First-principles data

| Crystal | Space group | Case | Theory | Substitution energy [eV] |
|---|---|---|---|---|
| trigonal Ga₅AlAs₆ | No. 156 | iron substituting for gallium (site 3 of 5), 1/15 substitution | PBEsol | 1.92 |